Computed values

Task: estimate the GGA-PBEsol result for Pt5S (space group C2/m).
Answer: average first-shell bond length around the Pt site 2.881 Å

Task: estimate the GGA-PBEsol result for Mn3FePt4 (space group P2/m).
Answer: average first-shell bond length around the Pt site 2.776 Å

Task: estimate the GGA-PBEsol result for NiPt5Si6 (space group C2/m).
Answer: average first-shell bond length around the Pt site 2.910 Å